Computed values

Q: What does PET-MAD-S 1.6 (machine-learned potential) give for TiRh4 (space group I4/m)?
A: The shear modulus (Hill average) is 102.7 GPa, the Young's modulus (Hill average) is 265.0 GPa, the elastic constant C11 is 323.2 GPa, the elastic constant C12 is 144.2 GPa, the elastic constant C13 is 166.8 GPa and the elastic constant C33 is 295.2 GPa.

Q: What does PBEsol give for Ba$_3$Ta$_2$O$_8$ (space group R$\bar{3}$m, No. 166)?
A: The shear modulus (Hill average) is 25.52 GPa, the Young's modulus (Hill average) is 68.79 GPa, the elastic constant C11 is 96.62 GPa, the elastic constant C12 is 43.65 GPa, the elastic constant C13 is 64.37 GPa and the elastic constant C33 is 187.7 GPa.

Q: What does SevenNet-l3i5 (machine-learned potential) give for CsIrS2 (space group R-3m)?
A: The shear modulus (Hill average) is 29.09 GPa, the Young's modulus (Hill average) is 77.54 GPa, the elastic constant C11 is 135.1 GPa, the elastic constant C12 is 60.26 GPa, the elastic constant C13 is 49.89 GPa and the elastic constant C33 is 110.7 GPa.

Q: What does PET-OMat-S (machine-learned potential) give for Cs$_4$Au$_2$SbP (space group Amm2, No. 38)?
A: The shear modulus (Hill average) is 3.66 GPa, the Young's modulus (Hill average) is 10.06 GPa, the highest zone-centre vibration of the computed cell is 285.9 cm⁻¹, the Poisson's ratio (Hill average) is 0.372, the longitudinal speed of sound in a polycrystal is 1.808 km/s and the transverse speed of sound in a polycrystal is 0.816 km/s.

Q: What does MACE-MPA-0 (machine-learned potential) give for V$_2$PtGa (space group P4/mmm, No. 123)?
A: The shear modulus (Hill average) is 60.94 GPa, the Young's modulus (Hill average) is 163.1 GPa, the elastic constant C11 is 198.4 GPa, the elastic constant C12 is 161.3 GPa, the elastic constant C13 is 131.5 GPa and the elastic constant C33 is 272.6 GPa.

Task: estimate the GFN1-xTB (tight binding) result for Sn$_2$Ge$_5$C (space group Cmm2, No. 35).
Answer: shear modulus (Hill average) 16.07 GPa, Young's modulus (Hill average) 44.96 GPa, highest zone-centre vibration of the computed cell 429.7 cm⁻¹, Poisson's ratio (Hill average) 0.399, Vickers hardness (empirical estimate) 2.427 GPa and longitudinal speed of sound in a polycrystal 4.076 km/s

Q: What does PET-OMat-S (machine-learned potential) give for Mo$_2$BSn (space group P6$_3$/mmc, No. 194)?
A: The shear modulus (Hill average) is 78.66 GPa, the Young's modulus (Hill average) is 201.8 GPa, the elastic constant C11 is 247.5 GPa, the elastic constant C12 is 113.8 GPa, the elastic constant C13 is 103.6 GPa and the elastic constant C33 is 257.5 GPa.

Task: estimate the PET-OMat-S (machine-learned potential) result for TaTi$_3$CN$_3$ (space group P4mm, No. 99).
Answer: shear modulus (Hill average) 163.2 GPa, Young's modulus (Hill average) 408.6 GPa, elastic constant C11 490.8 GPa, elastic constant C12 207.2 GPa, elastic constant C13 134.5 GPa and elastic constant C33 532.2 GPa

Task: estimate the PET-MAD-S 1.6 (machine-learned potential) result for Ag$_2$Ir$_5$ (space group I4/mmm, No. 139).
Answer: shear modulus (Hill average) 105.0 GPa, Young's modulus (Hill average) 266.8 GPa, elastic constant C11 408.5 GPa, elastic constant C12 90.29 GPa, elastic constant C13 126.1 GPa and elastic constant C33 261.7 GPa

Q: What does r2SCAN give for delafossite AgAlO$_2$ (space group R$\bar{3}$m, No. 166) (at 12 GPa)?
A: The shear modulus (Hill average) is 59.40 GPa, the Young's modulus (Hill average) is 164.0 GPa, the elastic constant C11 is 399.7 GPa, the elastic constant C12 is 123.7 GPa and the elastic constant C13 is 102.4 GPa.

Task: estimate the PET-OMat-S (machine-learned potential) result for Ca$_2$Sb$_2$O$_7$ (space group P$\bar{1}$, No. 2).
Answer: shear modulus (Hill average) 30.06 GPa, Young's modulus (Hill average) 79.48 GPa, Poisson's ratio (Hill average) 0.322, longitudinal speed of sound in a polycrystal 5.197 km/s, transverse speed of sound in a polycrystal 2.664 km/s and elastic Debye temperature 356.1 K

Q: What does PET-OMat-S (machine-learned potential) give for LuZnPO (space group R$\bar{3}$m, No. 166)?
A: The shear modulus (Hill average) is 57.90 GPa, the Young's modulus (Hill average) is 146.9 GPa, the elastic constant C11 is 186.9 GPa, the elastic constant C12 is 76.53 GPa, the elastic constant C13 is 59.45 GPa and the elastic constant C33 is 187.1 GPa.

Task: estimate the PBEsol result for half-Heusler NbCoSn.
Answer: shear modulus (Hill average) 84.12 GPa, Young's modulus (Hill average) 217.2 GPa, elastic constant C11 318.4 GPa, elastic constant C12 100.3 GPa and elastic constant C44 70.64 GPa

Q: What does PET-OMAD-S (machine-learned potential) give for ordered In$_{0.5}$Ga$_{0.5}$S (space group I4/mcm, No. 140)?
A: The shear modulus (Hill average) is 25.15 GPa, the Young's modulus (Hill average) is 61.44 GPa, the elastic constant C11 is 69.61 GPa, the elastic constant C12 is 25.51 GPa, the elastic constant C13 is 7.81 GPa and the elastic constant C33 is 111.3 GPa.

Task: estimate the PET-MAD-S 1.6 (machine-learned potential) result for HfTi$_2$Ga (space group P4/mmm, No. 123).
Answer: shear modulus (Hill average) 45.85 GPa, Young's modulus (Hill average) 119.2 GPa, elastic constant C11 137.5 GPa, elastic constant C12 87.10 GPa, elastic constant C13 78.96 GPa and elastic constant C33 131.6 GPa

Task: estimate the PET-MAD-S 1.6 (machine-learned potential) result for V$_2$ZnCu (space group P4mm, No. 99).
Answer: shear modulus (Hill average) 56.66 GPa, Young's modulus (Hill average) 150.4 GPa, elastic constant C11 190.9 GPa, elastic constant C12 153.7 GPa, elastic constant C13 101.4 GPa and elastic constant C33 216.3 GPa

Task: estimate the MACE-MPA-0 (machine-learned potential) result for Zr$_3$InB$_4$ (space group Pmmm, No. 47).
Answer: shear modulus (Hill average) 74.99 GPa, Young's modulus (Hill average) 190.2 GPa, Poisson's ratio (Hill average) 0.268, longitudinal speed of sound in a polycrystal 6.013 km/s, transverse speed of sound in a polycrystal 3.383 km/s and elastic Debye temperature 468.6 K

Task: estimate the PET-MAD-S 1.6 (machine-learned potential) result for Ti3WZn2 (space group P4/mmm).
Answer: shear modulus (Hill average) 45.28 GPa, Young's modulus (Hill average) 121.5 GPa, elastic constant C11 170.8 GPa, elastic constant C12 124.5 GPa, elastic constant C13 103.0 GPa and elastic constant C33 154.3 GPa

Task: estimate the PET-OMat-S (machine-learned potential) result for Mg$_4$Rh$_3$Ir (space group R$\bar{3}$m, No. 166).
Answer: shear modulus (Hill average) 58.13 GPa, Young's modulus (Hill average) 150.0 GPa, elastic constant C11 209.9 GPa, elastic constant C12 81.10 GPa, elastic constant C13 66.77 GPa and elastic constant C33 223.7 GPa

Task: estimate the PET-MAD-S 1.6 (machine-learned potential) result for LiHg$_2$TlS$_4$ (space group I$\bar{4}$2m, No. 121).
Answer: shear modulus (Hill average) 14.44 GPa, Young's modulus (Hill average) 39.02 GPa, elastic constant C11 51.79 GPa, elastic constant C12 38.15 GPa, elastic constant C13 39.24 GPa and elastic constant C33 57.04 GPa

Task: estimate the r2SCAN result for B$_2$PSb (space group I$\bar{4}$2d, No. 122).
Answer: shear modulus (Hill average) 126.6 GPa, Young's modulus (Hill average) 289.2 GPa, elastic constant C11 272.2 GPa, elastic constant C12 62.74 GPa and elastic constant C13 69.82 GPa

Task: estimate the MACE-MPA-0 (machine-learned potential) result for CaCo$_2$SiGa (space group I4mm, No. 107).
Answer: shear modulus (Hill average) 45.15 GPa, Young's modulus (Hill average) 115.1 GPa, elastic constant C11 147.7 GPa, elastic constant C12 50.98 GPa, elastic constant C13 62.59 GPa and elastic constant C33 118.3 GPa

Q: What does PET-OMAD-S (machine-learned potential) give for MgZnAl (space group F-43m)?
A: The shear modulus (Hill average) is 30.55 GPa, the Young's modulus (Hill average) is 77.98 GPa, the elastic constant C11 is 94.23 GPa, the elastic constant C12 is 39.99 GPa, the elastic constant C44 is 33.08 GPa and the Poisson's ratio (Hill average) is 0.276.

Q: What does GFN1-xTB (tight binding) give for In$_4$GaP$_4$Bi (space group Imm2, No. 44)?
A: The shear modulus (Hill average) is 19.04 GPa, the Young's modulus (Hill average) is 51.76 GPa, the Poisson's ratio (Hill average) is 0.359, the longitudinal speed of sound in a polycrystal is 4.116 km/s, the transverse speed of sound in a polycrystal is 1.931 km/s and the elastic Debye temperature is 213.1 K.

Q: What does PBEsol give for SnGe$_2$O$_6$ (space group P$\bar{3}$1m, No. 162)?
A: The shear modulus (Hill average) is 115.1 GPa, the Young's modulus (Hill average) is 292.6 GPa, the elastic constant C11 is 388.4 GPa, the elastic constant C12 is 157.6 GPa and the elastic constant C13 is 136.1 GPa.

Q: What does PET-OMat-S (machine-learned potential) give for NbPdS$_2$ (space group R$\bar{3}$m, No. 166)?
A: The shear modulus (Hill average) is 37.39 GPa, the Young's modulus (Hill average) is 99.46 GPa, the elastic constant C11 is 127.8 GPa, the elastic constant C12 is 46.00 GPa, the elastic constant C13 is 68.32 GPa and the elastic constant C33 is 361.4 GPa.

Task: estimate the PET-OMat-S (machine-learned potential) result for Be$_2$Zn$_5$S$_5$Te$_2$ (space group R3m, No. 160).
Answer: shear modulus (Hill average) 26.84 GPa, Young's modulus (Hill average) 70.24 GPa, elastic constant C11 91.98 GPa, elastic constant C12 41.66 GPa, elastic constant C13 38.52 GPa and elastic constant C33 136.0 GPa

Task: estimate the PET-MAD-S 1.6 (machine-learned potential) result for BaSrAg$_2$Te$_2$F$_2$ (space group P4mm, No. 99).
Answer: shear modulus (Hill average) 22.32 GPa, Young's modulus (Hill average) 58.06 GPa, elastic constant C11 94.08 GPa, elastic constant C12 28.11 GPa, elastic constant C13 37.38 GPa and elastic constant C33 54.46 GPa

Task: estimate the PET-OMAD-S (machine-learned potential) result for zircon-type BNbO$_4$.
Answer: shear modulus (Hill average) 139.3 GPa, Young's modulus (Hill average) 354.4 GPa, elastic constant C11 498.8 GPa, elastic constant C12 32.48 GPa, elastic constant C13 187.3 GPa and elastic constant C33 573.4 GPa

Task: estimate the PET-OMat-S (machine-learned potential) result for Ta$_3$Ti$_2$CN$_4$ (space group P$\bar{6}$m2, No. 187).
Answer: shear modulus (Hill average) 148.9 GPa, Young's modulus (Hill average) 380.1 GPa, elastic constant C11 532.3 GPa, elastic constant C12 153.8 GPa, elastic constant C13 122.0 GPa and elastic constant C33 702.4 GPa

Q: What does PET-OMat-S (machine-learned potential) give for ordered Sn$_{0.25}$Ge$_{0.125}$Si$_{0.625}$ (space group R3m, No. 160)?
A: The shear modulus (Hill average) is 39.13 GPa, the Young's modulus (Hill average) is 97.56 GPa, the elastic constant C11 is 117.7 GPa, the elastic constant C12 is 36.82 GPa, the elastic constant C13 is 33.98 GPa and the elastic constant C33 is 132.8 GPa.

Task: estimate the PBEsol result for KRbCrH$_5$ (space group Pmmm, No. 47) (remark: not the ground state).
Answer: shear modulus (Hill average) 14.68 GPa, Young's modulus (Hill average) 35.82 GPa, highest zone-centre vibration of the computed cell 1536 cm⁻¹, largest spin moment on one atom 2.258 μB, energy of mixing from Rb2CrH5 and K2CrH5 in the P4/mmm structure -0.048 meV/atom and Poisson's ratio (Hill average) 0.220